Computed values

Compound	Case	Functional	Remark	Nuclear quadrupole coupling constant C_Q of ⁷¹Ga [MHz]	EFG asymmetry parameter η
amorphous InGaZnO4 quenched at 270 K/ps	Ga atom (bonded to 4 O; 3.45 Å from the defect) at an O vacancy (charge 0; the missing O was bonded to 1 In, 1 Ga and 2 Zn; nearest metals In at 1.6 Å, Zn at 1.8 Å, Ga at 2.3 Å, Zn at 2.8 Å and Ga at 3.4 Å)	r²SCAN	such values missed their lab check; a learned potential made the glass	13.7	0.46